DFT results

At the r2SCAN level, V<sub>N</sub>-C<sub>B</sub> in boron nitride (BN) (F-43m, #216) (q = +1, C3v) shows an average distance between the defect C atom and 3 neighboring N atoms of 1.479 Å and a net spin magnetic moment of 1 μB.